First-principles data

Crystal	Symmetry	System	Theory	Remark	Specific surface energy [J m⁻²]
Zr2NbAg	P4/mmm	(110) surface, 9.6 Å film	DFT-LDA	doubtful: it includes the strain energy of another functional's geometry	2.0